Computed values

1. largely disordered Au3Ca on amorphous Al2O3 with 2 O/nm² between them: r2SCAN meta-GGA (remark: a learned potential made the glass; this method failed its lab check) gate electrode EWF 4.586 eV
2. a-ZrO₂/Os₃Tl interface: r2SCAN meta-GGA (remark: a learned potential made the glass; this method failed a lab check: effective work function on HfO₂) gate electrode EWF 4.433 eV